Simulation summary

Crystal; Symmetry; Functional; Shear modulus [GPa]; Young's modulus [GPa]; Poisson ratio; Density [g/cm³]; Hydrostatic bulk modulus [GPa]; Universal anisotropy index
Ca2Ga2In; Cmmm, orthorhombic; r²SCAN; 27.7; 68.0; 0.23; 4.56; 38.5; 2.4
V4CrRh; Cmmm; r²SCAN; 97.5; 244; 0.25; 7.65; 165; 0.20
Pr2Ni12P7; P-6; r²SCAN; 76.9; 201; 0.31; 7.51; 173; 0.03
rocksalt CPa; -; r²SCAN; 84.8; 220; 0.30; 12.3; 180; 0.07